rhombohedral CsAcTe2 (R-3m) | r²SCAN | static dielectric constant 11
monoclinic Ba3SiSe3SO (Cm) | r2SCAN+D3(BJ)-ATM | static dielectric constant 12
tetragonal YCuOTe (P4/nmm) | PBEsol | static dielectric constant 19
rhombohedral KBrCl2 (R-3m), +1.5% shear strain between [1-100] and [0001] | r²SCAN | static dielectric constant 6
LiAgPb2I6 (R3), at 8 GPa | r²SCAN | static dielectric constant 13
orthorhombic SrSc2O4 (strontium scandate) (Cmcm) | r²SCAN | static dielectric constant 21
orthorhombic Ga3AlPAs3 (Pmm2), +0.75% uniaxial strain along [010] | PBEsol (remark: doubtful) | static dielectric constant 14
trigonal MgCdSSe (P3m1) | PBEsol (remark: doubtful) | static dielectric constant 8
trigonal CdMg3SeTe3 (P3m1) | PBEsol | static dielectric constant 9
tetragonal Cs2TiBr5I (I4mm), +0.5% biaxial strain in the (110) plane | r²SCAN | static dielectric constant 7
rhombohedral CaBi2ZrO6 (R3), at 3 GPa | r2SCAN+D3(BJ) | static dielectric constant 38
cubic MgZn3Te4 (P-43m) | PBEsol | static dielectric constant 11